Ca1 F6 K2 Zn1 [Fm-3m, #225] by HSE06 → B0 63 GPa
Cr1 Rb1 S2 [R3m, #160] by SevenNet-l3i5 (machine-learned potential) → B0 52 GPa
Ag1 Mg1 Se4 Zn2 [I-42m, #121] by PET-OMAD-S (machine-learned potential) → B0 56 GPa
Br1 Ga1 I1 [C2/m, #12] by vdW-DF-cx → B0 11 GPa
MgGe2O5 [Cmcm] by SevenNet-l3i5 (machine-learned potential) → B0 159 GPa
Zn7S6Te [Imm2] by PET-OMAD-S (machine-learned potential) → B0 70 GPa
Ge2 Nb1 Ti3 [I4mm, #107] by PET-OMAD-S (machine-learned potential) → B0 137 GPa
Al1 Cu1 Ti2 [Pmmm, #47] by PBEsol → B0 129 GPa
BaIr2BP [I4mm] by SevenNet-l3i5 (machine-learned potential) → B0 124 GPa
Ca1 F6 Na1 Sc1 [P3, #143] by PBEsol → B0 90 GPa
BeZnSnSiP4 [I-4] by PBEsol → B0 84 GPa
Al4 Nb2 Sc1 [I4/mmm, #139] by PBEsol → B0 122 GPa
Cu2 Ga2 S1 Se2 Te1 [C2, #5] by LDA → B0 75 GPa
Au3 Ni3 Pd2 [C222, #21] by PBEsol → B0 195 GPa
Ba1 F1 Sc1 Se2 [P4/mmm, #123] by PET-MAD-S 1.6 (machine-learned potential) → B0 62 GPa
Zr2WIn [P4/mmm] by HSE06 → B0 132 GPa
As1 Si1 Sr1 Zn2 [I4mm, #107] by PBEsol → B0 64 GPa
half-Heusler TiNiGe [F-43m] by PET-OMAD-S (machine-learned potential) → B0 149 GPa
Cu2 Se1 Sn1 Te3 Zn1 [Cm, #8] by PET-OMat-S (machine-learned potential) → B0 48 GPa
Ba3 H4 N4 Sr1 [Imm2, #44] by PBEsol → B0 42 GPa
Al1 Ca1 Ga1 Zn2 [I-4m2, #119] by PET-OMAD-S (machine-learned potential) → B0 62 GPa
Li2GaAlO4 [I-4] by PBEsol → B0 97 GPa
Li2 Se3 Zr1 [C2/m, #12] by PET-OMAD-S (machine-learned potential) → B0 40 GPa
HfTiWC2 [R3m] by PBEsol → B0 241 GPa